{"compound": "polar orthorhombic (Pca21) HfO2 with Al on 6.25% of the cation sites and H on 3.12% of the anion sites", "system": "stress-free, one quasi-random Hf30Al2O62H2 cell, uniform polarization reversal with oxygen crossing the cation planes, through Pbcm", "method": "r2SCAN+rVV10", "volume per cation site (TS) [Å^3]": 31.79, "calculated bandgap energy (at the transition state) [eV]": 4.9}
{"compound": "polar orthorhombic (Pca21) HfO2 with Sc on 6.25% of the cation sites and compensating vacancies on 1.56% of the O sites", "system": "(111) film at -1% biaxial strain, one quasi-random Hf30Sc2O63 cell, lowest unconstrained path found for polarization reversal in 32 formula units", "method": "r2SCAN+rVV10", "volume per cation site (TS) [Å^3]": 33.34, "calculated bandgap energy (at the transition state) [eV]": 4.2}
{"compound": "t-Hf₀.₅Zr₀.₅O₂:Sr (P42/nmc) with 6.25% Sr on the cation sublattice and 3.12% charge-compensating V_O on the O sublattice", "system": "epitaxial constraint: polar phase (001), biaxial strain +2%, orientation of lowest energy for this phase, 1 SQS, Hf₁₅Zr₁₅Sr₂O₆₂", "method": "r2SCAN+rVV10", "remark": "the tetragonal cell is distorted, and is tetragonal only on average", "cell volume per cation [Å^3]": 34.97, "σ∥ (mean in-plane stress, tensile positive) [GPa]": 6.9}
{"compound": "wurtzite GaN with Zn on 16.7% of the cation sites and Hf on 16.7% of the cation sites", "system": "(0001) film at -2% biaxial strain, one quasi-random Ga32Zn8Hf8N48 cell, lowest unconstrained path found for polarization reversal in 48 formula units", "method": "r2SCAN+rVV10", "volume per cation site (TS) [Å^3]": 23.92, "lattice parameter ratio c/a of the transition-state structure": 1.696, "calculated bandgap energy (at the transition state) [eV]": 1.8}
{"compound": "t-Hf₀.₇₅Zr₀.₂₅O₂:Ca (P42/nmc) with 3.12% Ca on the cation sublattice and 1.56% charge-compensating V_O on the O sublattice", "system": "zero pressure, one Hf₂₃Zr₈CaO₆₃ SQS", "method": "r2SCAN+rVV10", "cell volume per cation [Å^3]": 33.20}
{"compound": "Zn and Hf co-doped wurtzite AlN (8.33% and 8.33% of cation sites, respectively)", "system": "(0001) film, -3% biaxial strain, Al₄₀Zn₄Hf₄N₄₈ SQS cell, homogeneous polarization switching via the h-BN-like structure", "method": "r2SCAN+rVV10", "volume per cation site (TS) [Å^3]": 19.40, "lattice parameter ratio c/a of the transition-state structure": 1.553, "calculated bandgap energy (at the transition state) [eV]": 2.7}
{"compound": "layered hexagonal phase of ZnO with hafnium on 4.17% of the cation sites and a compensating cation-vacancy concentration of 4.17% of those sites, constrained to stay flat", "system": "zero pressure, one Zn₄₄Hf₂O₄₈ SQS", "method": "r2SCAN+rVV10", "cell volume per cation [Å^3]": 22.60, "unit-cell c/a ratio": 1.299}
{"compound": "O-deficient, Gd-doped monoclinic ZrO₂ (P21/c), 12.5% of cation sites holding Gd and 3.12% of O sites empty for charge neutrality", "system": "epitaxial constraint: polar phase (001), biaxial strain +2%, orientation of lowest energy for this phase, 1 SQS, Zr₂₈Gd₄O₆₂", "method": "r2SCAN+rVV10", "cell volume per cation [Å^3]": 36.05, "σ∥ (mean in-plane stress, tensile positive) [GPa]": 0.7}
{"compound": "Hf-doped wurtzite AlN with Hf on 6.25% of cation sites and charge-compensating vacancies on 2.08% of cation sites", "system": "(0001) film, -2% biaxial strain, Al₄₄Hf₃N₄₈ SQS cell, homogeneous polarization switching via the h-BN-like structure", "method": "r2SCAN+rVV10", "volume per cation site (TS) [Å^3]": 18.92, "lattice parameter ratio c/a of the transition-state structure": 1.502, "calculated bandgap energy (at the transition state) [eV]": 3.2}
{"compound": "Si/C co-substituted B1-AlN (Si on 4.17% of cation sites, C on 4.17% of anion sites)", "system": "zero pressure, one Al₄₆Si₂C₂N₄₆ SQS", "method": "r2SCAN+rVV10", "cell volume per cation [Å^3]": 16.44}
{"compound": "wz-ZnS with a cation-site Ca concentration of 41.7%", "system": "zero pressure, one Zn₂₈Ca₂₀S₄₈ SQS", "method": "r2SCAN+rVV10", "cell volume per cation [Å^3]": 45.93, "unit-cell c/a ratio": 1.471, "⟨u⟩": 0.4073}
{"compound": "planar-constrained hexagonal h-AlN with 8.33% of the cations replaced by Sr and 8.33% by Si", "system": "zero pressure, one Al₄₀Sr₄Si₄N₄₈ SQS", "method": "r2SCAN+rVV10", "cell volume per cation [Å^3]": 20.80, "unit-cell c/a ratio": 1.265}
{"compound": "Pca2₁ HfO₂ with 3.12% Be on cation sites, compensated by vacancies on 1.56% of O sites", "system": "epitaxial constraint: polar phase (111), biaxial strain -2%, orientation of lowest energy for this phase, 1 SQS, Hf₃₁BeO₆₃", "method": "r2SCAN+rVV10", "cell volume per cation [Å^3]": 32.29, "σ∥ (mean in-plane stress, tensile positive) [GPa]": -8.8}
{"compound": "polar orthorhombic (Pca21) Hf0.5Zr0.5O2 with Gd on 6.25% of the cation sites and compensating vacancies on 1.56% of the O sites", "system": "clamped to the polar phase's (001) plane at +2% biaxial strain, in its own lowest orientation, one quasi-random Hf15Zr15Gd2O63 cell", "method": "r2SCAN+rVV10", "cell volume per cation [Å^3]": 34.66, "σ∥ (mean in-plane stress, tensile positive) [GPa]": 5.7}
{"compound": "cation-substituted wurtzite AlN with 25 Mg and 25 Hf atoms per 100 cation sites and the dopants filling neighboring c-plane layers one at a time", "system": "zero stress, Al₂₄Mg₁₂Hf₁₂N₄₈ supercell, lowest-energy unconstrained polarization switching path found for 48 formula units", "method": "r2SCAN+rVV10", "volume per cation site (TS) [Å^3]": 23.48, "lattice parameter ratio c/a of the transition-state structure": 1.368, "calculated bandgap energy (at the transition state) [eV]": 2.8}
{"compound": "Pca2₁ ZrO₂ with 6.25% Ga on cation sites, compensated by vacancies on 1.56% of O sites", "system": "(001)-oriented film at 0% biaxial strain, single Zr₃₀Ga₂O₆₃ special quasirandom structure, lowest unconstrained polarization-switching path found for 32 formula units", "method": "r2SCAN+rVV10", "volume per cation site (TS) [Å^3]": 33.81, "calculated bandgap energy (at the transition state) [eV]": 4.0}
{"compound": "Pca2₁ Hf₀.₅Zr₀.₅O₂ with 12.5% Ce on the cation sites", "system": "ε = 0% (biaxial), (001) film, Hf₁₄Zr₁₄Ce₄O₆₄ SQS supercell, uniform P reversal, oxygen moving across the cation planes via a Pbcm structure", "method": "r2SCAN+rVV10", "volume per cation site (TS) [Å^3]": 33.71, "calculated bandgap energy (at the transition state) [eV]": 2.2}
{"compound": "t-HfO₂:Tb (P42/nmc) with 18.8% Tb on the cation sublattice and 4.69% charge-compensating V_O on the O sublattice", "system": "zero pressure, one Hf₂₆Tb₆O₆₁ SQS", "method": "r2SCAN+rVV10", "remark": "the tetragonal cell is distorted, and is tetragonal only on average; nearer to cubic than to tetragonal", "cell volume per cation [Å^3]": 33.72}
{"compound": "Pca2₁ HfO₂ with 12.5% Y on cation sites, compensated by vacancies on 3.12% of O sites", "system": "epitaxial constraint: polar phase (001), biaxial strain 0%, orientation of lowest energy for this phase, 1 SQS, Hf₂₈Y₄O₆₂", "method": "r2SCAN+rVV10", "cell volume per cation [Å^3]": 33.87, "σ∥ (mean in-plane stress, tensile positive) [GPa]": 0.0}
{"compound": "beryllium-doped ZrO₂, antipolar orthorhombic phase (Pbca), 3.12% of cation sites doped, 1.56% of oxygen sites vacant as compensation", "system": "epitaxial constraint: polar phase (001), biaxial strain -2%, orientation of lowest energy for this phase, 1 SQS, Zr₃₁BeO₆₃", "method": "r2SCAN+rVV10", "cell volume per cation [Å^3]": 33.81, "σ∥ (mean in-plane stress, tensile positive) [GPa]": 1.1}
{"compound": "non-polar orthorhombic (Pbcn) HfO2 with S on 3.12% of the anion sites", "system": "stress-free, Hf32O62S2 cell", "method": "r2SCAN+rVV10", "cell volume per cation [Å^3]": 36.97}
{"compound": "Pca2₁ ZrO₂ with 6.25% Mg on cation sites, compensated by vacancies on 3.12% of O sites", "system": "ε = 0% (biaxial), (001) film, Zr₃₀Mg₂O₆₂ SQS supercell, uniform P reversal, oxygen moving across the cation planes via a Pbcm structure", "method": "r2SCAN+rVV10", "remark": "the polar phase is strongly distorted; includes an atom's hop to another site", "volume per cation site (TS) [Å^3]": 33.30, "calculated bandgap energy (at the transition state) [eV]": 3.8}
{"compound": "co-substituted orthorhombic HfO₂ (space group Pbcn, No. 60) with cation-site occupancies of 12.5% Y and 6.25% Ti and 3.12% of the O sublattice unoccupied to balance the charge", "system": "zero pressure, one Hf₂₆Y₄Ti₂O₆₂ SQS", "method": "r2SCAN+rVV10", "cell volume per cation [Å^3]": 36.83}
{"compound": "antipolar orthorhombic (Pbca) HfO2 with Al on 9.38% of the cation sites and V on 9.38% of the cation sites", "system": "stress-free, one quasi-random Hf26Al3V3O64 cell", "method": "r2SCAN+rVV10", "cell volume per cation [Å^3]": 32.13}